We ran HSE06@PBE on ZnBeS2 in P3m1 (-1.5% equibiaxial strain in (0001)) and found that its theoretical minimum direct band gap is 4.227 eV.

When AlGa5P6 in Cm (+3% equibiaxial strain in (001)) is calculated with HSE06@PBE, the theoretical minimum direct band gap is 1.843 eV.